compound & case & functional & remark & reaction energy (each species adsorbed separately) [eV] \\
\hline
the reaction NH3* → NH2* + H* on Ir(211) precovered with 1.8 CH2CHCH2 per nm² & 1.09 nm² cell & r2SCAN+rVV10//rev-vdW-DF2 & not checked against measurements & -0.77 \\